When CrB-type NbB [Cmcm] is calculated with r2SCAN, harmonic, the r2SCAN frequency of the lowest optical mode at Γ (negative values denote imaginary frequencies) is 223 1/cm, the largest vibrational wavenumber at the Brillouin-zone centre (r2SCAN, LO shift omitted) is 603 1/cm, the lowest r2SCAN vibrational frequency among modes that double the unit cell (negative for an imaginary mode) is 165 1/cm, the largest-magnitude imaginary frequency in the r2SCAN phonon spectrum (shown as negative, 0 if none) is 0 1/cm, the ω_max (r2SCAN) is 661 1/cm and the centre of gravity of the r²SCAN vibrational density of states is 397 1/cm.
When triclinic Ag5Mn4O10 (silver manganese oxide) [P1] is calculated with r2SCAN+U, the E_form is -1.1 eV atom⁻¹.
We ran PBE on orthorhombic CaSc2O4 (calcium scandium oxide) [Cmcm] and found that its net magnetic moment μ is 0.0 μB per atom.
We ran r2SCAN on monoclinic NaVMoO6 (sodium vanadium molybdenum oxide) [Cm] and found that its bulk modulus B_0 is 59 GPa.
When triclinic Al(OH)F2 [P1] is calculated with HSE06, the theoretical minimum direct energy gap is 8.13 eV.
When orthorhombic KGeH3 [Pnma] is calculated with r2SCAN, the Bader charge on H is -0.46 e.
When monoclinic intermetallic Rh2In11 [Pm] is calculated with r2SCAN, the average volume per atom is 26 A^3/atom.
When rhombohedral intermetallic Ni7Ga8 [R3] is calculated with PBE, the average volume per atom is 13 A^3/atom.